compound & space group & case & functional & remark & result \\
\hline
monoclinic InGaZnO4 & P2/m, #10 & Si–vacancy defect pair (Si_Ga–V_O), with its cations ordered, on the O site with 1 Ga + 3 In neighbours at a mean 2.15 Å, net spin 0 μB at charge +3 and 1 μB at charge +2 & HISS & one charge is never the lowest (negative U); the pair isn't bound at some charges; such barriers missed their lab check, and real ones can be far lower & classical hole capture barrier at charge +2 from the configuration coordinate diagram 1.89 eV \\
α-quartz SiO2 & - & Sc substituting for Si (Sc_Si), net spin 1 μB at charge 0 and 0 μB at charge -1 & r2SCAN & from an extrapolated curve; such barriers missed their lab check, and real ones can be far lower & classical hole capture barrier at charge -1 from the configuration coordinate diagram 0.06 eV \\
CuAu-I ordered InGaAs2 & P-4m2, #115 & Pt substituting for Ga (Pt_Ga), net spin 1 μB at charge 0 and 0 μB at charge -1 & r2SCAN & one charge would lose its carrier to a band; from an extrapolated curve; such barriers missed their lab check, and real ones can be far lower & classical hole capture barrier at charge -1 from the configuration coordinate diagram 0.17 eV \\
zinc-blende InP & F-43m, #216 & P-site vacancy (V_P), net spin 1 μB at charge 0 and 0 μB at charge -1 & r2SCAN & one charge is never the lowest (negative U); such barriers missed their lab check, and real ones can be far lower & E_b,n (classical, CC diagram, q = 0 before capture) 0.00 eV; Marcus barrier height for electron trapping at the defect with charge 0 0.00 eV; E_b (Marcus), hole capture, q = -1 0.09 eV \\
zinc-blende GaAs & F-43m, #216 & Ir in an interstitial position (Ir_i), net spin 1 μB at charge +2 and 2 μB at charge +1 & r2SCAN & the spin is unsure; such barriers missed their lab check, and real ones can be far lower & E_b,n (classical, CC diagram, q = +2 before capture) 1.53 eV; Marcus barrier height for electron trapping at the defect with charge +2 1.81 eV; E_b (Marcus), hole capture, q = +1 0.00 eV \\
α-GaN & - & Mo in an interstitial position (Mo_i), net spin 2 μB at charge +4 and 3 μB at charge +3, in a metastable form at charge +4 & r2SCAN & one charge would lose its carrier to a band; from an extrapolated curve; such barriers missed their lab check, and real ones can be far lower & E_b,n (classical, CC diagram, q = +4 before capture) 0.84 eV \\
β-Ga2O3 & C2/m, #12 & N in an interstitial position (N_i), net spin 1 μB at charge +2 and 2 μB at charge +1, in a metastable form at charge +2 & DD-r2SCAN & the host also self-traps holes; from an extrapolated curve; such barriers missed their lab check, and real ones can be far lower & classical hole capture barrier at charge +1 from the configuration coordinate diagram 0.00 eV \\
diamond cubic Si & - & Sn–H defect pair (Sn_Si–H_i), net spin 0 μB at charge +1 and 1 μB at charge 0, in a metastable form at charge +1 & DD-r2SCAN & one charge is never the lowest (negative U); such barriers missed their lab check, and real ones can be far lower & classical hole capture barrier at charge 0 from the configuration coordinate diagram 0.00 eV; E_b (Marcus), hole capture, q = 0 0.01 eV \\
alpha-Al2O3 & R-3c, #167 & Ga substituting for Al (Ga_Al), net spin 1 μB at charge -1 and 0 μB at charge -2 & HSE06 & one charge is never the lowest (negative U); such barriers missed their lab check, and real ones can be far lower & E_b,n (classical, CC diagram, q = -1 before capture) 0.08 eV; Marcus barrier height for electron trapping at the defect with charge -1 0.07 eV \\
beta-Si3N4 & P63/m & As on N's site, on the N site with 3 Si neighbours at a mean 1.74 Å, net spin 0 μB at charge -2 and 1 μB at charge -3 & DD-r2SCAN & it has rearranged away from the named sites; one charge is never the lowest (negative U); such barriers missed their lab check, and real ones can be far lower & E_b,n (classical, CC diagram, q = -2 before capture) 0.02 eV; Marcus barrier height for electron trapping at the defect with charge -2 0.01 eV \\
m-HfO2 & - & Sn–vacancy defect pair (Sn_Hf–V_O), on the O site with 3 Hf neighbours at a mean 2.08 Å, net spin 0 μB at charge +2 and 1 μB at charge +1, in a metastable form at charge +1 & HSE06 & one charge is never the lowest (negative U); such barriers missed their lab check, and real ones can be far lower & E_b,n (classical, CC diagram, q = +2 before capture) 0.19 eV; Marcus barrier height for electron trapping at the defect with charge +2 0.09 eV \\
baddeleyite (ZrO2) & - & Te substituting for O (Te_O), on the O site with 4 Zr neighbours at a mean 2.21 Å, net spin 0 μB at charge +4 and 1 μB at charge +3 & HISS & it has rearranged away from the named sites; one charge is never the lowest (negative U); an unsure charge correction; such barriers missed their lab check, and real ones can be far lower & E_b,n (classical, CC diagram, q = +4 before capture) 0.38 eV; Marcus barrier height for electron trapping at the defect with charge +4 0.14 eV \\
A-type La2O3 & - & Zn substituting for La (Zn_La), net spin 1 μB at charge 0 and 0 μB at charge -1 & HISS & the same atoms are lower as another defect; the host also self-traps holes; from an extrapolated curve; such barriers missed their lab check, and real ones can be far lower & classical hole capture barrier at charge -1 from the configuration coordinate diagram 0.01 eV \\
4H-SiC & P63mc & interstitial Co, net spin 2 μB at charge +1 and 1 μB at charge 0, in a metastable form at charge +1 & DD-r2SCAN & one charge is never the lowest (negative U); from an extrapolated curve; such barriers missed their lab check, and real ones can be far lower & E_b,n (classical, CC diagram, q = +1 before capture) 1.29 eV; classical hole capture barrier at charge 0 from the configuration coordinate diagram 1.30 eV \\
B3 AlAs & - & Co substituting for Al (Co_Al), net spin 2 μB at charge 0 and 3 μB at charge -1 & DD-r2SCAN & the carrier changes its orbital on the way; from an extrapolated curve; such barriers missed their lab check, and real ones can be far lower & classical hole capture barrier at charge -1 from the configuration coordinate diagram 0.17 eV \\
zinc-blende SiGe & F-43m & N on Si's site, an ordered alloy, net spin 1 μB at charge 0 and 0 μB at charge -1, in a metastable form at charge -1 & r2SCAN & the same atoms are lower as another defect; such barriers missed their lab check, and real ones can be far lower & E_b,n (classical, CC diagram, q = 0 before capture) 0.19 eV; Marcus barrier height for electron trapping at the defect with charge 0 0.17 eV; E_b (Marcus), hole capture, q = -1 2.35 eV \\
wurtzite AlN & - & Be–vacancy defect pair (Be_Al–V_Al), net spin 1 μB at charge +1 and 0 μB at charge 0, in a metastable form at charge +1 & DD-r2SCAN & the same atoms are lower as another defect; may be a broken-symmetry spin state; the spin is unsure; the carrier changes its orbital on the way; from an extrapolated curve; such barriers missed their lab check, and real ones can be far lower & classical hole capture barrier at charge 0 from the configuration coordinate diagram 0.00 eV \\
cubic In2O3 & - & O-site vacancy (V_O), net spin 0 μB at charge +2 and 1 μB at charge +1 & DD-r2SCAN & from an extrapolated curve; such barriers missed their lab check, and real ones can be far lower & E_b,n (classical, CC diagram, q = +2 before capture) 0.01 eV; Marcus barrier height for electron trapping at the defect with charge +2 0.02 eV \\